Calculated properties

ordered Ba₀.₅Sr₀.₅MoO₄ (space group #6), biaxially strained by +1.6% in the (100) plane, cell otherwise fixed | hybrid DFT (HSE06) | ⟨dNN⟩ 1.883 Å | shortest Mo–neighbor distance in the first coordination shell 1.732 Å | distance from Mo to its farthest first-shell neighbor 1.786 Å
Cd₉Li (space group #123), constrained to the Ag₉Li lattice | DFT (r2SCAN) | ⟨dNN⟩ 2.808 Å | avg. NN distance at the Cd site (12 neighbors) 2.908 Å
OsGa₃ (space group #136), biaxially strained by +2.4% in the (001) plane, cell otherwise fixed | DFT (r2SCAN) | ⟨dNN⟩ 2.499 Å | shortest Os–neighbor distance in the first coordination shell 2.489 Å | distance from Os to its farthest first-shell neighbor 3.037 Å
SrCoF₆ (space group #166), ε = +2.25% along [11̄00], all other strain components zero | DFT (r2SCAN) | ⟨dNN⟩ 1.950 Å | shortest F–neighbor distance in the first coordination shell 1.847 Å | distance from F to its farthest first-shell neighbor 1.850 Å
Au₃Cu (space group #221), ε = -4.5% along [111], all other strain components zero | DFT (r2SCAN) | ⟨dNN⟩ 2.752 Å | shortest Au–neighbor distance in the first coordination shell 2.752 Å | distance from Au to its farthest first-shell neighbor 2.836 Å
ordered Cs₀.₅Rb₀.₅CdAs (space group #164), constrained to the CsKCd₂As₂ lattice | hybrid DFT (HSE06) | ⟨dNN⟩ 3.020 Å | avg. NN distance at the Rb site (12 neighbors) 3.718 Å
Rb₂Cd₂SnTe₄ (space group #12), constrained to the Cs₂Cd₂SnTe₄ lattice | DFT (r2SCAN) | ⟨dNN⟩ 3.104 Å | avg. NN distance at the Rb site (14 neighbors) 4.220 Å
YGaAl₂N₄ (space group #25), constrained to the ScGaAl₂N₄ lattice | DFT (r2SCAN) | ⟨dNN⟩ 1.922 Å | avg. NN distance at the Y site (4 neighbors) 2.177 Å
Rb₂AuCuSe₂ (space group #12), constrained to the Rb₂AuCuTe₂ lattice | hybrid DFT (HSE06) | ⟨dNN⟩ 2.823 Å | avg. NN distance at the Se site (2 neighbors) 2.381 Å
ordered HfZn₀.₅Cd₀.₅ (space group #123), constrained to the Hf₂ZnIn lattice | DFT (r2SCAN) | ⟨dNN⟩ 2.928 Å | avg. NN distance at the Cd site (12 neighbors) 3.106 Å
HfZrPtSe6 (space group P3m1), +1.12% shear strain between [11-20] and [1-100] | r2SCAN+D3(BJ) | ⟨dNN⟩ 2.617 Å | shortest Zr–neighbor distance in the first coordination shell 2.676 Å | distance from Zr to its farthest first-shell neighbor 2.686 Å
WZrC2 (space group P-6), on the lattice of WTiC2 | DFT (r2SCAN) | ⟨dNN⟩ 2.106 Å | mean first-shell distance at the Zr site 2.210 Å
RbAg₂AuS₂ (space group #12), biaxially strained by +1.6% in the (010) plane, cell otherwise fixed | DFT (r2SCAN) | ⟨dNN⟩ 2.568 Å | shortest Rb–neighbor distance in the first coordination shell 3.599 Å | distance from Rb to its farthest first-shell neighbor 4.224 Å
LiBa₂TiO₆ (space group #225), constrained to the LiBa₂RuO₆ lattice | DFT (r2SCAN) | ⟨dNN⟩ 2.134 Å | avg. NN distance at the Ti site (6 neighbors) 1.936 Å
Al₄N₃P (space group #8), +2.25% shear deformation between [010] and [100] | hybrid DFT (HSE06) | ⟨dNN⟩ 1.953 Å | shortest P–neighbor distance in the first coordination shell 2.187 Å | distance from P to its farthest first-shell neighbor 2.230 Å
MgZrCu (space group #129), constrained to the MgZrAg lattice | DFT (r2SCAN) | ⟨dNN⟩ 2.860 Å | avg. NN distance at the Cu site (12 neighbors) 3.016 Å